{"compound": "NpPa2K3N6", "space_group": "C2/m, #12", "method": "r²SCAN shifted to the HSE06 gap", "direct absorption edge (α = 1 μm⁻¹) [eV]": 3.23, "computed optical absorption onset relative to Eg [eV]": 0.56, "direct absorption edge (α = 10 μm⁻¹) [eV]": 3.81, "direct optical absorption coefficient α at λ = 589 nm [per μm]": 0.00, "ideal solar cell efficiency for a 0.5 μm thick absorber with direct absorption only [%]": 2.9}
{"compound": "YLa3Se6", "space_group": "R-3, #148", "method": "r²SCAN+rVV10 shifted to the HSE06 gap", "direct absorption edge (α = 1 μm⁻¹) [eV]": 3.27, "computed optical absorption onset relative to Eg [eV]": 0.07, "direct absorption edge (α = 10 μm⁻¹) [eV]": 3.46, "direct optical absorption coefficient α at λ = 589 nm [per μm]": 0.00, "ideal solar cell efficiency for a 0.5 μm thick absorber with direct absorption only [%]": 2.4}
{"compound": "NiMgP2O7", "space_group": "C2, #5", "method": "r²SCAN+U shifted to the HSE06 gap", "direct absorption edge (α = 1 μm⁻¹) [eV]": 5.71, "computed optical absorption onset relative to Eg [eV]": 0.03, "direct absorption edge (α = 10 μm⁻¹) [eV]": 6.32, "direct optical absorption coefficient α at λ = 589 nm [per μm]": 0.00, "ideal solar cell efficiency for a 0.5 μm thick absorber with direct absorption only [%]": 0.0}
{"compound": "YBaCsCl6", "space_group": "P-31c, #163", "method": "r²SCAN+rVV10 shifted to the HSE06 gap", "direct absorption edge (α = 1 μm⁻¹) [eV]": 6.88, "computed optical absorption onset relative to Eg [eV]": 0.03, "direct absorption edge (α = 10 μm⁻¹) [eV]": 6.97, "direct optical absorption coefficient α at λ = 589 nm [per μm]": 0.00, "ideal solar cell efficiency for a 0.5 μm thick absorber with direct absorption only [%]": 0.0}
{"compound": "C13H12ClN3O3S", "space_group": "P-1, #2", "method": "r²SCAN+rVV10 shifted to the HSE06 gap", "direct absorption edge (α = 1 μm⁻¹) [eV]": 4.18, "computed optical absorption onset relative to Eg [eV]": 0.02, "direct absorption edge (α = 10 μm⁻¹) [eV]": 4.23, "direct optical absorption coefficient α at λ = 589 nm [per μm]": 0.00, "ideal solar cell efficiency for a 0.5 μm thick absorber with direct absorption only [%]": 0.0}
{"compound": "NpGaAcO6", "space_group": "P312, #149", "method": "r²SCAN shifted to the HSE06 gap", "direct absorption edge (α = 1 μm⁻¹) [eV]": 3.86, "computed optical absorption onset relative to Eg [eV]": 0.26, "direct absorption edge (α = 10 μm⁻¹) [eV]": 4.59, "direct optical absorption coefficient α at λ = 589 nm [per μm]": 0.00, "ideal solar cell efficiency for a 0.5 μm thick absorber with direct absorption only [%]": 0.4}
{"compound": "Cu2Rb2Si8O19", "space_group": "P2_1/m, #11", "method": "r²SCAN shifted to the HSE06 gap", "direct absorption edge (α = 1 μm⁻¹) [eV]": 4.71, "computed optical absorption onset relative to Eg [eV]": 0.01, "direct absorption edge (α = 10 μm⁻¹) [eV]": 4.71, "direct optical absorption coefficient α at λ = 589 nm [per μm]": 0.00, "ideal solar cell efficiency for a 0.5 μm thick absorber with direct absorption only [%]": 0.0}
{"compound": "thallous selenate", "space_group": "Pnma, #62", "method": "r²SCAN shifted to the HSE06 gap", "direct absorption edge (α = 1 μm⁻¹) [eV]": 4.61, "computed optical absorption onset relative to Eg [eV]": 0.05, "direct absorption edge (α = 10 μm⁻¹) [eV]": 4.86, "direct optical absorption coefficient α at λ = 589 nm [per μm]": 0.00, "ideal solar cell efficiency for a 0.5 μm thick absorber with direct absorption only [%]": 0.0}
{"compound": "Hg2CuCaF8", "space_group": "P-1, #2", "method": "r²SCAN shifted to the HSE06 gap", "direct absorption edge (α = 1 μm⁻¹) [eV]": 4.51, "computed optical absorption onset relative to Eg [eV]": 0.48, "direct absorption edge (α = 10 μm⁻¹) [eV]": 6.23, "direct optical absorption coefficient α at λ = 589 nm [per μm]": 0.00, "ideal solar cell efficiency for a 0.5 μm thick absorber with direct absorption only [%]": 0.0}
{"compound": "SnBi2O5", "space_group": "Pnma, #62", "method": "r²SCAN shifted to the HSE06 gap", "direct absorption edge (α = 1 μm⁻¹) [eV]": 3.32, "computed optical absorption onset relative to Eg [eV]": 0.77, "direct absorption edge (α = 10 μm⁻¹) [eV]": 4.17, "direct optical absorption coefficient α at λ = 589 nm [per μm]": 0.00, "ideal solar cell efficiency for a 0.5 μm thick absorber with direct absorption only [%]": 1.6}
{"compound": "Co3(SeO3)3·H2O", "space_group": "P-1", "method": "r²SCAN+U shifted to the HSE06 gap", "direct absorption edge (α = 1 μm⁻¹) [eV]": 4.56, "computed optical absorption onset relative to Eg [eV]": 0.25, "direct absorption edge (α = 10 μm⁻¹) [eV]": 5.54, "direct optical absorption coefficient α at λ = 589 nm [per μm]": 0.00, "ideal solar cell efficiency for a 0.5 μm thick absorber with direct absorption only [%]": 0.0}
{"compound": "CsHSeO3", "space_group": "P-1, #2", "method": "r²SCAN shifted to the HSE06 gap", "direct absorption edge (α = 1 μm⁻¹) [eV]": 5.94, "computed optical absorption onset relative to Eg [eV]": 0.21, "direct absorption edge (α = 10 μm⁻¹) [eV]": 6.37, "direct optical absorption coefficient α at λ = 589 nm [per μm]": 0.00, "ideal solar cell efficiency for a 0.5 μm thick absorber with direct absorption only [%]": 0.0}